When Cu4PdAl5O10 (space group R-3m) is calculated with PBEsol+DMFT at 600 K, paramagnetic, the mass renormalisation factor within DMFT is 1.08, the coefficient of the T-linear electronic heat capacity per formula unit in DMFT is 25.1 mJ/(mol K²), the max. local √⟨m_z²⟩ (DMFT) is 0.71 Bohr magnetons, the maximum persistent local magnetic moment along one axis in the paramagnetic state (DMFT) is 0.22 Bohr magnetons and the gap in the paramagnetic DMFT spectral function is 0.0 eV.
When Co₃Ni₃C (space group P3̄m1) (double counting: fixed, bands: pbesol, kelvin: 600) is calculated with PBEsol+DMFT at 600 K with a fixed double counting, paramagnetic, the mass renormalisation factor within DMFT is 2.07, the coefficient of the T-linear electronic heat capacity per formula unit in DMFT is 83.3 mJ/(mol K²), the maximum persistent local magnetic moment along one axis in the paramagnetic state (DMFT) is 0.88 Bohr magnetons and the max. local √⟨m_z²⟩ (DMFT) is 1.64 Bohr magnetons.